Simulation summary

Q: What does rev-vdW-DF2 give for the cleavage of SiCHCH2* into CH2CH* and Si* on Al/Cu-terminated η2-CuAl(001) (setting with b shortest and a longest)?
A: The dTS(C-Si), breaking bond is 2.76 Å, the magnitude of the imaginary frequency at the transition state in the rigid-slab approximation is 146 cm⁻¹, the q_ads(TS), net Bader charge is -1.94 e and the ZPE correction to the forward barrier is -0.03 eV.